DFT results

At the Ziman's formula (on r2SCAN's electron-phonon coupling, with PBEsol's spin-orbit correction) level, Ti2Re in P-3m1 shows a phonon-limited TCR at room temperature (r2SCAN, including any SOC correction) of 0.379 % per K. According to strained cells' stresses (r2SCAN+rVV10), Bi$_2$SnTe$_4$ in R-3m has a longitudinal modulus M passed to AMSET of 60 GPa. According to r2SCAN+U, MgFeCrO$_4$ in P4$_1$22 has a calculated density of 4.51 g/cm^3 and an energy relative to the most stable decomposition products of -2 meV per atom. According to r2SCAN, a (010)-oriented Ti$_5$As$_3$ surface in Pnma has a work function Φ of 4.1 eV.